Simulation summary

At the LAK on r2SCAN geometries level, an O atom (bonded to 3 Ga; 2.87 Å from the defect) at an O vacancy (charge +2; the missing O was bonded to 1 In, 1 Ga and 1 Zn; nearest metals Zn at 2.4 Å, In at 2.5 Å, Ga at 2.7 Å, Zn at 3.0 Å and In at 3.2 Å) in amorphous InGaZnO4 with a low mass density of 5.53 g cm⁻³ (remark: such values missed their lab check; a learned potential made the glass) shows a ¹⁷O quadrupolar coupling constant C_Q of -3.78 MHz.